Computed values

Formula & Symmetry & Case & Theory & Remark & Result & experiment \\
\hline
BaMnSbF & P4/nmm & - & r2SCAN & - & computed band gap E$_g$ 1.10 eV & - \\
CsAcNb2O7 & P4/mmm & - & HSE06 & - & atomic volume 16.0 Å^3/atom & - \\
Li$_2$SnO$_3$ & C2/c & - & r2SCAN+U & - & computed smallest direct gap 3.60 eV & - \\
Be4In3Al5S16 & P-4 & - & r2SCAN & - & magnetization M 0.00 μ_B/atom & - \\
K$_2$NiO$_2$ & I4/mmm & - & r2SCAN & - & max. atomic moment 1.29 μ_B; saturation magnetisation μ_0M_s 0.00 T; energy change from FM to the most stable non-FM ordering -7.6 meV per magnetic atom & - \\
Na3SbTe3 & P31m & - & r2SCAN+rVV10 & - & density 4.11 g/cm^3; energy above the lowest-energy combination of other phases 138 meV/atom; atomisation energy per atom 2.60 eV per atom & - \\
CaTaS$_3$ & Cmcm & - & rev-vdW-DF2 & - & computed band gap E$_g$ 0.00 eV & - \\
RhAsTe & Pca2$_1$ & - & r2SCAN+rVV10 & - & density 8.57 g/cm^3; energy above the lowest-energy combination of other phases -43 meV/atom; atomisation energy per atom 4.37 eV per atom & RhAsTe (pyrite-type derivative): density 8.66 g/cm³ (298 K, X-ray density) \\
Na$_2$PuF$_6$ & P3 & - & r2SCAN & the magnetic order is undecided & magnetization M 0.44 μ_B/atom & - \\
Na$_6$MnTe$_4$ & P6$_3$mc & double counting: following, kelvin: 600 & PBEsol+DMFT at 600 K, paramagnetic & - & paramagnetic bandgap E$_g$ calculated with DMFT 2.0 eV; largest long-lived local moment along one axis in paramagnetic DMFT 4.8 μ_B; max. local √⟨m_z²⟩ (DMFT) 4.79 μ_B & - \\
ordered Ba$_{0.5}$Ca$_{0.5}$MoO$_4$ & P2/c & - & HSE06 & - & ΔE$_f$ -2.55 eV per atom & - \\
CaHo$_2$Te$_4$ & R$\bar{3}$m & - & PBE & - & atomic volume 35.5 Å^3/atom & - \\